r2SCAN with independent particles and HSE06's gap, at 589 nm run on Ti₅MgAs₂O₁₆ (space group Cmmm) finished: Δn at 589 nm (for hν < direct E_g) = 0.220, index of refraction at λ = 589 nm (if hν is below the direct bandgap) = 2.35